Compound, Space group, System, measured, Method, Work function [eV]
rutile VO2, P42/mnm, "(100) surface, 4.5 Å film", VO2 (P21/c): work function 4.81 eV, PBEsol, 5.5